Computed values

Task: estimate the r²SCAN+rVV10 result for LaAlO3(10−10) with a Sn(100) overlayer (remark: this method failed a lab check: a work of adhesion's change between two substrates).
Answer: work of separation 0.71 J/m², work of adhesion (at most twice the metal's surface energy) 0.71 J/m² and contact angle 78 degrees

Q: What does r²SCAN+rVV10 give for P4/nmm ZrS(001) on P-31m Li2ZrF6(20-21) (remark: this method failed a lab check: work of separation)?
A: The work of separation is 0.32 J/m².

Task: estimate the r²SCAN+rVV10 result for GeAsSe(001) covered by LuMg(100) (remark: this method failed a lab check: work of separation).
Answer: work of separation 3.80 J/m²

Task: estimate the r²SCAN+rVV10 result for A15 W(111) covered by Co2B(110).
Answer: work of separation 6.54 J/m², shortest distance across 2.36 Å and contact potential 0.46 eV

Q: What does r²SCAN+rVV10 give for tetragonal zirconia-type ZrO2(101) with a Nb(110) overlayer (remark: this method failed a lab check: a work of adhesion's change between two substrates)?
A: The work of separation is 2.12 J/m², the work of adhesion (at most twice the metal's surface energy) is 2.12 J/m² and the contact angle is 98 degrees.

Q: What does r²SCAN+rVV10 give for CdTe(111)B covered by PbTe(111), coincidence cell 3?
A: The work of separation is 0.76 J/m², the shortest distance across is 2.77 Å and the interface dipole is -0.79 eV.

Q: What does r²SCAN+rVV10 give for InTaO4(11-1) covered by LaPb3(100) (remark: this method failed a lab check: work of separation)?
A: The work of separation is 1.78 J/m².

Task: estimate the r²SCAN+rVV10 result for CoAl(110) on B-ended ScB2(11−21) (aluminium diboride structure).
Answer: work of separation 4.22 J/m², work of adhesion (at most twice the metal's surface energy) 4.22 J/m², contact angle 55 degrees and spacing 1.47 Å

Q: What does r²SCAN+rVV10 give for Nb4AlC3(0001) covered by TiC(100)?
A: The work of separation is 3.97 J/m², the shortest distance across is 2.23 Å and the contact potential is 0.07 eV.

Q: What does r²SCAN+rVV10 give for SnO2-terminated BaSnO3(001) with a CuAu(101) overlayer (remark: this method failed a lab check: a work of adhesion's change between two substrates)?
A: The work of separation is 1.50 J/m², the work of adhesion (at most twice the metal's surface energy) is 1.50 J/m² and the contact angle is 86 degrees.

Task: estimate the r²SCAN+rVV10 result for F-43m SiC(111)B on Fm-3m ZrO2(111).
Answer: work of separation 2.63 J/m², shortest distance across 1.95 Å and interface dipole 1.83 eV

Task: estimate the r²SCAN+rVV10 result for AgAuF4(112) covered by Ge(111).
Answer: work of separation 2.18 J/m², shortest distance across 1.78 Å and interface dipole -1.85 eV

Q: What does r²SCAN+rVV10 give for ScAlN2(110) [wurtzite (10-10)] covered by NdS(100) (remark: this method failed a lab check: work of separation)?
A: The work of separation is 1.20 J/m².

Task: estimate the r²SCAN+rVV10 result for Im-3m Cr(110) on F-43m InAs(110) (remark: this method failed a lab check: work of separation).
Answer: work of separation 2.30 J/m²

Q: What does r²SCAN+rVV10 give for Ba2ZnN2(110) covered by RbNdS2(0001)?
A: The work of separation is 0.21 J/m², the shortest distance across is 3.14 Å and the interface dipole is -0.56 eV.

Q: What does r²SCAN+rVV10 give for MoB2(10−14) with a CuPd(110) overlayer?
A: The work of separation is 3.46 J/m², the work of adhesion (at most twice the metal's surface energy) is 3.46 J/m², the contact angle is 39 degrees and the spacing is 1.84 Å.